First-principles data

Q: What does rev-vdW-DF2 give for the reaction Mo((CH3)3CN)Cl* → Mo((CH3)3CN)* + Cl* on Mo(110) (remark: this method puts whole depositions too far uphill; a bond is so stretched that an adsorbate may be little more than its pieces; a ligand is bound by another atom than usual)?
A: The reaction energy with each species adsorbed separately is -0.28 eV.

Task: estimate the transition-state theory on HSE06-D3(BJ)//r²SCAN+rVV10 result for the reaction SiH2* → SiH* + H* (decomposition of an adsorbed fragment; the group's H moves to a surface Si atom that is bonded to its site) bridging neighbouring atoms of two dimers in one row (Si and Si) on otherwise clean Si(001)-2×1, strained by −1.5% in its plane (2.29 nm² cell) (remark: r2SCAN+rVV10 missed its lab check on barriers; a spin crossing wasn't calculated; a state with two lone dangling bonds may have a lower, spin-polarized form).
Answer: log10 k (k in s⁻¹) at 400 °C 5.4, log10 k (k in s⁻¹) at 600 °C 7.2, log10 k (k in s⁻¹) at 800 °C 8.3 and log10 k (k in s⁻¹) at 1000 °C 9.1

Q: What does LAK + Boltzmann transport with a constant mean free path give for La3Sn4 [Cmcm] (r2SCAN structure, axes a < b < c) (remark: the same calculation in r2SCAN missed its lab check)?
A: The ordinary low-field Hall coefficient R_H for B ∥ a at 295 K (negative for electrons) is 3.13 ×10⁻¹⁰ m³/C, the ordinary R_H (B ∥ b, B → 0, 295 K) is 15.3 ×10⁻¹⁰ m³/C, the weak-field ordinary Hall constant at 295 K for a c-axis field (positive if hole-like) is 11.4 ×10⁻¹⁰ m³/C and the ordinary ⟨R_H⟩ (295 K, B → 0, orientation average) is 9.96 ×10⁻¹⁰ m³/C.

Task: estimate the transition-state theory on PBE0-D3(BJ) result for the gas-phase reaction Ta(OEt)5 + NH3 → Ta(NH2)(OEt)4 + EtOH (remark: not checked against measurements; the saddle lies below the separated products; the barrier from the reactants' complex may be much higher).
Answer: log10(k′/s⁻¹), with k′ the pseudo-first-order rate constant at 100 Pa co-reactant and 200 °C 0.5, log10(k′/s⁻¹), with k′ the pseudo-first-order rate constant at 100 Pa co-reactant and 300 °C 0.8 and log10(k′/s⁻¹), with k′ the pseudo-first-order rate constant at 100 Pa co-reactant and 400 °C 1.0

Q: What does ωB97M-V give for the gas-phase reaction Hf(MeCp)2Me(OMe) + NH3 → Hf(MeCp)2Me(NH2) + MeOH (remark: not checked against measurements; the barrier from the reactants' complex may be much higher)?
A: The enthalpy of activation at 298 K (one step, relative to separated reactants) is 74.3 kJ mol⁻¹, the Gibbs free energy of activation at 298 K and 1 bar (one step, relative to separated reactants) is 127 kJ mol⁻¹, the Gibbs free energy of activation at 500 K and 1 bar (one step, relative to separated reactants) is 163 kJ mol⁻¹, the Gibbs free energy of activation at 700 K and 1 bar (one step, relative to separated reactants) is 198 kJ mol⁻¹ and the activation entropy at 298 K and 1 bar for a single step, relative to separated reactants is -177 J/(mol K).

Task: estimate the PBE0-D3(BJ)//ωB97X-D3(BJ) result for the gas-phase electron-impact dissociative ionization e + ZnH(NH2) → Zn(NH2)⁺ + H + 2e (remark: not checked against measurements).
Answer: thermochemical onset at 0 K 11.34 eV

Task: estimate the r²SCAN + T-matrix and Boltzmann transport result for the Co_Ge defect in zinc-blende Ge0.5Si0.5 (ordered model, charge -1, no free-carrier scattering, 1e20 defects/cm³, 300 K, relaxation-time approximation) (remark: this method missed its lab check on dopants that give free carriers; rough, as its electronic state depends on the k-points; the real, disordered material conducts heat much less well; rough, as its distortion may be an artifact of one k-point).
Answer: upper cutoff frequency for 50% of the cumulative phonon thermal conductivity 2.4 THz and phonon mean free path at 50% cumulative thermal conductivity 90 nm

Q: What does HISS + transition-state theory with a kT/h prefactor give for an N vacancy near the interface of SiO2 on GaN(1-100) (0.5 Å into the GaN from interface 1, total charge +2, reaction: H in the N vacancy → the vacancy + H on a nearby anion) (remark: one path at one site in one model; not checked against measurements)?
A: The order of magnitude, log10(k/s⁻¹), of the forward rate with zero-point vibrational energy correction at 125 °C is -20.2, the order of magnitude, log10(k/s⁻¹), of the forward rate with zero-point vibrational energy correction at 400 °C is -6.4, the log10 of the ZPE-corrected reverse rate constant in s⁻¹ at 125 °C is -26.3 and the log10 of the ZPE-corrected reverse rate constant in s⁻¹ at 400 °C is -10.1.